DFT results

According to r2SCAN+rVV10//rev-vdW-DF2, *SiF3I → *SiF3 + *I on NbSi2(10-12) (Si-terminated) (remark: the same calculation in rev-vdW-DF2 missed its lab check) has a forward activation barrier from the adsorbed reactant of 0.17 eV and an apparent activation energy relative to the gas-phase reactant of -0.19 eV. At the r2SCAN meta-GGA level, an O atom (bonded to 2 In and 1 Ga; 3.02 Å from the defect) at an O vacancy (charge 0; the missing O was bonded to 2 In and 1 Zn; nearest metals Zn at 1.7 Å, In at 1.8 Å, In at 2.3 Å, Ga at 3.2 Å and Ga at 3.2 Å) in InGaZnO4 quenched into the amorphous state at 270 K ps⁻¹ (remark: such values missed their lab check; a learned potential made the glass) shows a C_Q (e²qQ/h) of ¹⁷O of 5.02 MHz and an EFG tensor asymmetry of 0.35. According to r2SCAN+rVV10, the reaction [C4H9S]* + HfCp(NMe2)3 → NMe2* + [C4H9S]Hf(C5H5)(NMe2)2 (HfCp(NMe2)3 = (cyclopentadienyl)tris(dimethylamido)hafnium) at a full inhibitor layer of butanethiol (bound by BuSH + OH* → C4H9S* + H2O; 3.3 per nm²), less one molecule per cell, on a-HfO2 (6.7 OH/nm²) (cell footprint 1.19 nm²) (remark: not checked against measurements; one patch of a glass that a learned potential made; the separated products may be too high) has a reaction energy including product desorption, relative to the separated reactants of 1.37 eV. At the LAK on r2SCAN geometries level, an O atom (bonded to 2 In and 2 Zn; 3.70 Å from the defect) at interstitial H (charge +1; as a hydroxyl; nearest metals Zn at 2.4 Å, In at 2.5 Å, Zn at 2.6 Å, In at 2.7 Å and Zn at 2.7 Å) in non-crystalline In-Zn oxide of metal composition In:Zn = 1:1 (remark: such values missed their lab check; a learned potential made the glass; includes a lasting rearrangement of the glass) shows a C_Q (e²qQ/h) of ¹⁷O of -1.50 MHz. According to r2SCAN+rVV10 on rescaled rev-vdW-DF2 geometries, migration of the B atom deeper into Ru at its (0001) surface (1.7 boron atoms nm⁻², surface to subsurface (depth ≤ 2.15 Å), most stable site in each region) (remark: not checked against measurements) has an overall energy barrier without zero-point correction of 1.92 eV. According to ωB97M-V//ωB97X-D3(BJ), gaseous AlMeCl (name: chloro(methyl)aluminium) has an Al-centred 3s character of the orbital holding the additional electron in the structurally relaxed anion of 40 %, an Al-centred 3p character of the orbital holding the additional electron in the structurally relaxed anion of 28 %, a C-centred 2p character of the orbital holding the additional electron in the structurally relaxed anion of 12 %, a Cl-centred 3p character of the orbital holding the additional electron in the structurally relaxed anion of 6 %, an added-electron orbital character not attributable to occupied free-atom shells (geometry-optimized anion) of 7 % and an rms radius of the anion orbital holding the extra electron after geometry relaxation of 2.1 Å. According to r2SCAN ΔSCF on r2SCAN+rVV10 geometries, a C atom (in a molecule with no bond to the surface; bonded to 2 H and 2 C; one of 4 alike) of intact adsorbed HexSH on α-cristobalite SiO2(101) surface with 4.9 single silanol groups per nm² (adsorbate coverage of 0.61 per nm²) (remark: its lab check passed, but had no case like this) has a C 1s core ionization energy (relative to the vacuum level of the surface with no adsorbate, calibrated using one experimental peak) of 289.87 eV. According to r2SCAN meta-GGA, an O vacancy near the interface of amorphous Al2O3 on bixbyite In2O3(001) (1.9 Å into the amorphous Al2O3 from interface 1, total charge +2, reaction: H in the O vacancy + H on a nearby anion → the vacancy + H2) (remark: one path at one site in one model; only H's modes are counted; not checked against measurements) has a ZPE correction to the forward barrier (H) of -0.138 eV, a ZPE correction to the forward barrier (D) of -0.098 eV, a change in reverse barrier height due to zero-point energy, H case of -0.052 eV, a ZPE(transition state) − ZPE(final state) for deuterium of -0.037 eV, a ΔZPE of reaction for H of -0.086 eV and a zero-point vibrational energy (ZPVE) correction to the energy of reaction, deuterium case of -0.061 eV.